First-principles data

PBEsol run on Al3N2As in No. 119, +0.75% biaxial strain parallel to (001) finished: computed band gap = 0.0 eV
HSE06 run on Mg6BiSbN in F-43m, +1% biaxial strain in the (001) plane finished: computed band gap = 0.0 eV